crystal & symmetry & case & theory & remark & result & experiment \\
\hline
SnGaAlI$_6$ & R3, rhombohedral & +1% uniaxial strain along [1-100], other dimensions held & GLLB-SC & - & calculated E$_{gap}$ 3.37 eV & - \\
Ti$_2$W$_2$Ta & I4/mmm, tetragonal & - & hybrid DFT (HSE06) & - & calculated E$_{gap}$ 0.00 eV & - \\
AlCa$_2$AsO$_6$ & Fm$\bar{3}$m, cubic & on the lattice of Sr2AlAsO6 & DFT-PBEsol & - & static dielectric constant 65.8 & - \\
WTa$_5$ & P$\bar{3}$m1, trigonal & - & rSCAN & - & density of states within about 0.2 eV of the Fermi energy 1.101 states/eV per atom & - \\
InCu$_2$Rh & P4/mmm, tetragonal & +2.4% uniaxial strain along [001], other dimensions held & r2SCAN+D3(BJ)-ATM+SOC & - & density of states within about 0.2 eV of the Fermi energy 0.224 states/eV per atom; mean carrier speed at the Fermi energy 7.096 10⁵ m/s; energy difference ΔE with respect to the unstrained lattice 5.221 meV/atom; σ (uniaxial, tension positive) 4.841 GPa & - \\
NiAs-type baria & P6$_3$/mmc, hexagonal & - & hybrid DFT (HSE06) & - & calculated E$_{gap}$ 3.83 eV & BaO (Fm-3m): band gap 4.2 eV (single crystal) \\
ordered Ba$_{0.5}$Ca$_{1.5}$BeN$_2$ & Amm2, orthorhombic & - & DFT-PBEsol & - & compression modulus 77 GPa & - \\
Na$_2$GeN$_2$ & I4/mmm, tetragonal & -0.75% biaxial strain in the (100) plane & DFT (r2SCAN) & - & V/N 16.1 Å^3/atom & - \\
Al$_6$PAs$_2$Sb$_3$ & P3m1, trigonal & - & DFT-PBEsol & doubtful: the gap is so narrow that the bands may be inverted & electron effective mass m* 0.20 m_0 & - \\
SrClBr & R$\bar{3}$m, rhombohedral & - & hybrid DFT (HSE06) & without LO-TO splitting & ω$_{max}$(Γ) 170 1/cm & - \\
GaAl$_2$PdSr$_2$ & P$\bar{6}$m2, hexagonal & - & vdW-DF2 & - & formation energy per atom -0.62 eV per atom & - \\
CrAu$_2$O$_2$ & P$\bar{3}$m1, trigonal & +1% biaxial strain in the (0001) plane & hybrid DFT (HSE06) & - & calculated E$_{gap}$ 0.00 eV & - \\
In$_3$CuSr & I4mm, tetragonal & on the lattice of LaCuIn3 & DFT-PBEsol & - & density of states within about 0.2 eV of the Fermi energy 0.355 states/eV per atom; direction-averaged Drude plasma frequency 5.998 eV; ħω_p,ab 6.014 eV; intraband plasma energy for polarisation parallel to the c axis 5.965 eV; ρ × λ (directional average) 13.21 10⁻¹⁶ Ω m²; ab-plane ρ × λ 12.90 10⁻¹⁶ Ω m² & - \\
Ag$_2$LaGeSi & I4mm, tetragonal & +1.2% biaxial strain in the (001) plane & HISS & - & lowest ω$_{opt}$(Γ) (< 0 if imaginary) 83.87 1/cm & - \\
GaInZn$_3$Se$_6$ & R3m, rhombohedral & - & MACE-MPA-0 (machine-learned potential) & without LO-TO splitting & ω$_{max}$(Γ) 244 1/cm & - \\
1T-zirconium(IV) telluride & - & +3% uniaxial strain along [1-100] & r2SCAN+D3(BJ) & - & calculated E$_{gap}$ 0.00 eV & - \\